DFT results

We ran RPBE ΔSCF on r²SCAN+rVV10 geometries on a surface Ru atom (bonded to 6 Al and 4 Ru, and to Cl of the adsorbate; 0.1 Å above the adsorbate-free surface's top heavy atom) beside intact adsorbed PCl3 on clean RuAl(110) surface (coverage 1.00 per nm²) (remark: its lab check passed, but had no case like this; at best metastable, as a reacted form is lower) and found that its core-level Ru 3d5/2 binding-energy shift (relative to the substrate's own line) is 0.10 eV.